Simulation summary

We ran r2SCAN+rVV10 on the etch step I2(g) → I (on its neighbour I) + I (on the site's own Ge), with the surface's Ge-I parted (the first reaction of I2 near the Ge-Ge back bond of (*Ge)GeI3; once the site has reacted with 2 HI) on Ge(111), with one H on each top Ge atom (1.25 nm² cell) and found that its I–I distance at the saddle point, bond broken by the reaction is 3.00 Å and its ω_imag at the TS, lower bound on its absolute value is 96 cm-1.